Calculated properties

With r2SCAN+D3(BJ)-ATM+SOC, we obtain for tetragonal SrLa2Ag (110) in No. 99 (5.3 Å film) a surface energy σ of 0.68 J m-2.
With HSE12s, we obtain for alpha-molybdenum monoboride (100) (6.2 Å film) (remark: doubtful: it includes the strain energy of another functional's geometry) a surface energy σ of 4.10 J m-2.